CuTiGe(1 0 0) [I4/mmm], 10.8 Å film
functional: r2SCAN meta-GGA
density of states within about 0.2 eV of the Fermi level: 0.550 states/eV per atom

La$_{2}$CoNiO$_{6}$(11$\bar{2}$0) [R$\bar{3}$], 8.1 Å film
functional: GGA-PBEsol
density of states within about 0.2 eV of the Fermi level: 0.570 states/eV per atom
largest spin moment on one atom: 1.804 μB

Ni$_{3}$In(1 0 0) [I4/mmm], 7.5 Å film
functional: r2SCAN meta-GGA
density of states within about 0.2 eV of the Fermi level: 1.297 states/eV per atom

AuAl [I4/mcm], (110) surface, 12.3 Å film
functional: GGA-PBEsol
remark: doubtful
density of states within about 0.2 eV of the Fermi level: 0.332 states/eV per atom

Pd$_{4}$Bi$_{3}$(1 0 1) [I4/mmm], 7.0 Å film
functional: GGA-PBEsol
density of states within about 0.2 eV of the Fermi level: 0.470 states/eV per atom

Ag$_{2}$TeS [Cmc2$_{1}$]
functional: GGA-PBEsol
density of states within about 0.2 eV of the Fermi level: 0.153 states/eV per atom
shear modulus (Hill average): 12.55 GPa
Young's modulus (Hill average): 35.07 GPa
Poisson's ratio (Hill average): 0.397
longitudinal speed of sound in a polycrystal: 3.331 km/s
transverse speed of sound in a polycrystal: 1.379 km/s

Rb$_{3}$As$_{2}$(1 1 0) [C2/c], 18.9 Å film
functional: N12
density of states within about 0.2 eV of the Fermi level: 0.960 states/eV per atom

Ta$_{7}$Nb(1 0 0) [I4/mmm], 4.6 Å film
functional: HSE06 hybrid DFT
density of states within about 0.2 eV of the Fermi level: 1.200 states/eV per atom

Li$_{3}$NdBi$_{2}$ [P$\bar{3}$m1]
functional: PBEsol+SOC
density of states within about 0.2 eV of the Fermi level: 0.868 states/eV per atom
largest spin moment on one atom: 3.086 μB
largest orbital moment on one atom, in size: 2.259 μB

LaTi$_{2}$Rh$_{2}$(1 0 0) [I4/mmm], 4.3 Å film
functional: r²SCAN+D3(BJ)-ATM+SOC
remark: doubtful
density of states within about 0.2 eV of the Fermi level: 1.315 states/eV per atom

Heusler ScPd$_{2}$Ga(1 1 0), 20.0 Å film
functional: HSE06 hybrid DFT
density of states within about 0.2 eV of the Fermi level: 0.406 states/eV per atom

Zr$_{3}$Au$_{2}$Zn$_{4}$(0 0 1) [C2/m], 14.0 Å film
functional: HISS
density of states within about 0.2 eV of the Fermi level: 0.527 states/eV per atom

V(0 0 1) [Fd$\bar{3}$m], 6.3 Å film
functional: vdW-DF
density of states within about 0.2 eV of the Fermi level: 0.997 states/eV per atom

Rh$_{3}$Ni$_{2}$CuAl$_{6}$(0 0 1) [C2/m], 6.2 Å film
functional: r²SCAN+rVV10
remark: doubtful
density of states within about 0.2 eV of the Fermi level: 0.425 states/eV per atom

YCo$_{2}$Zn(11$\bar{2}$0) [R3m], 6.0 Å film
functional: GGA-PBEsol
density of states within about 0.2 eV of the Fermi level: 0.968 states/eV per atom
spin polarisation near the Fermi level: -37.35 %
largest spin moment on one atom: 1.452 μB

YScInAl(1 1 0) [F$\bar{4}$3m], 7.5 Å film
functional: r2SCAN meta-GGA
density of states within about 0.2 eV of the Fermi level: 1.002 states/eV per atom

VWGeSi$_{3}$(0 1 0) [Amm2], 4.5 Å film
functional: r2SCAN meta-GGA
remark: doubtful: the cells may be in different spin or electronic states, so their differences needn't come from the stated change
density of states within about 0.2 eV of the Fermi level: 0.885 states/eV per atom

WP$_{4}$(0 0 1) [C2/c], 10.9 Å film
functional: GGA-PBEsol
density of states within about 0.2 eV of the Fermi level: 0.318 states/eV per atom

PdAuCu$_{3}$(0 0 1) [C2/c], 8.7 Å film
functional: WC
density of states within about 0.2 eV of the Fermi level: 0.308 states/eV per atom

V$_{3}$Cr [Immm]
functional: DFT-LDA
density of states within about 0.2 eV of the Fermi level: 1.242 states/eV per atom
mean Fermi velocity: 3.249 10⁵ m/s

Ni$_{2}$MnGa(1 0 0) [I4/mmm], 7.5 Å film
functional: DFT-LDA
density of states within about 0.2 eV of the Fermi level: 0.760 states/eV per atom
spin polarisation near the Fermi level: -16.72 %
largest spin moment on one atom: 3.682 μB

Ca$_{6}$NiAs$_{2}$(10$\bar{1}$0) [P$\bar{6}$2m], 20.4 Å film
functional: DFT-LDA
density of states within about 0.2 eV of the Fermi level: 0.550 states/eV per atom

Ta4WMo [P4/mmm], (110) surface, 4.5 Å film
functional: r2SCAN meta-GGA
remark: doubtful
density of states within about 0.2 eV of the Fermi level: 1.116 states/eV per atom

DyAgPb(10$\bar{1}$0) [P6$_{3}$mc], 4.1 Å film
functional: r2SCAN meta-GGA
density of states within about 0.2 eV of the Fermi level: 1.506 states/eV per atom
spin polarisation near the Fermi level: -74.39 %
largest spin moment on one atom: 4.554 μB

Zr2NiCu [P21/m], (001) surface, 17.8 Å film
functional: r2SCAN meta-GGA
density of states within about 0.2 eV of the Fermi level: 0.814 states/eV per atom

SrIrCoB$_{2}$(1 0 0) [I$\bar{4}$m2], 7.5 Å film
functional: GGA-PBEsol
remark: doubtful
density of states within about 0.2 eV of the Fermi level: 0.418 states/eV per atom

WSi$_{2}$C$_{3}$(1 0 0) [Imm2], 4.6 Å film
functional: EV93
density of states within about 0.2 eV of the Fermi level: 0.201 states/eV per atom

HfNb2Se6 [C2/m], sheet, 2 layers
functional: HISS
density of states within about 0.2 eV of the Fermi level: 0.351 states/eV per atom

Ru$_{4}$CuAl$_{5}$ [P4/m]
functional: vdW-DF2
density of states within about 0.2 eV of the Fermi level: 0.273 states/eV per atom

TaW3Mo4 [Immm], (010) surface, 8.9 Å film
functional: HSE06 hybrid DFT
density of states within about 0.2 eV of the Fermi level: 0.564 states/eV per atom

HfCuGe$_{2}$ [P4/nmm]
functional: vdW-DF3-opt1
density of states within about 0.2 eV of the Fermi level: 0.390 states/eV per atom

La$_{3}$RhAu [Cmcm]
functional: r2SCAN meta-GGA
density of states within about 0.2 eV of the Fermi level: 0.846 states/eV per atom